Simulation summary

| Formula | Symmetry | System | Theory | Softest optical mode frequency at q = 0 (negative if unstable) [cm^-1] |
|---|---|---|---|---|
| Al2S3 | Cc | on the lattice of Ga2S3 | DFT-r2SCAN | 87.77 |